{"formula": "Sr₂SiGeH₁₂", "sg": "No. 166", "xc": "PBEsol", "heat of formation [eV atom⁻¹]": -0.16}
{"formula": "Sc3Ir2Co", "sg": "Cmmm", "case": "(010) surface, 13.4 Å film", "xc": "HSE06", "net magnetization [μB/atom]": 0.20}
{"formula": "Ga₂PdRhLa", "sg": "No. 119", "case": "point defect Ge(Ga), 1 in 10", "xc": "PBEsol", "substitution energy E_sub [eV]": -0.22}
{"formula": "CaSrBa₂", "sg": "No. 8", "case": "point defect Zr(Ca), 1 in 9", "xc": "rev-vdW-DF2", "remark": "doubtful: it includes the strain energy of another functional's geometry", "substitution energy E_sub [eV]": 2.41}
{"formula": "manganese gallium oxide", "sg": "No. 82", "case": "point defect Fe(Mn), 1 in 5", "xc": "PBEsol", "M_tot per cell [μB]": 24.07, "maximum atom-resolved spin moment [μB]": 4.083}
{"formula": "MoCu₇Au₈", "sg": "No. 139", "case": "middle pair", "xc": "GAM", "DOS near E_F (about ±0.4 eV) [states/eV per atom]": 0.378}
{"formula": "Zn₂AgBa", "sg": "No. 160", "xc": "r2SCAN", "DOS near E_F (about ±0.4 eV) [states/eV per atom]": 0.561}
{"formula": "A15 Nb3Ga", "sg": "Pm-3n", "xc": "MS-PBEl", "DOS near E_F (about ±0.4 eV) [states/eV per atom]": 1.226}
{"formula": "TiHfC₂", "sg": "No. 160", "case": "point defect N(C) (site 8 of 8), 12.5% N", "xc": "r2SCAN", "DOS near E_F (about ±0.4 eV) [states/eV per atom]": 0.161}
{"formula": "Cu2CoBr4", "sg": "I-42m", "case": "(101) surface, 14.8 Å film", "xc": "r2SCAN", "maximum atom-resolved spin moment [μB]": 2.474}
{"formula": "MgCd2Hg2Te5", "sg": "Imm2", "case": "(100) surface, 9.2 Å film", "xc": "PBEsol", "ionisation energy [eV]": 5.21}
{"formula": "ZnCaO₂", "sg": "No. 62", "case": "point defect Lu(Ca), 1 in 8", "xc": "r2SCAN", "calculated largest energy gap near the Fermi level [eV]": 2.464, "calculated HOMO-LUMO gap [eV]": 0.000}
{"formula": "Al₃Pt", "sg": "No. 62", "case": "(100) surface, 3.4 Å film", "xc": "LDA", "remark": "doubtful: it includes the strain energy of another functional's geometry", "specific surface energy [J m⁻²]": 1.31}
{"formula": "CoTl₂MgF₆", "sg": "No. 225", "case": "point defect Hg(Tl), 1 in 6", "xc": "PBEsol", "DOS near E_F (about ±0.4 eV) [states/eV per atom]": 0.439, "spin polarisation in the vicinity of the Fermi level [%]": -82.75, "M_tot per cell [μB]": 9.543, "maximum atom-resolved spin moment [μB]": 2.725}
{"formula": "MoMgF₆", "sg": "No. 148", "case": "neutral point defect Arᵢ, 32-atom cell", "xc": "PBEsol", "DOS near E_F (about ±0.4 eV) [states/eV per atom]": 0.483, "spin polarisation in the vicinity of the Fermi level [%]": 100, "M_tot per cell [μB]": 8, "maximum atom-resolved spin moment [μB]": 1.230}
{"formula": "CoI₂O₆", "sg": "No. 4", "case": "(100) surface, 10.8 Å film", "xc": "r2SCAN", "specific surface energy [J m⁻²]": 0.61}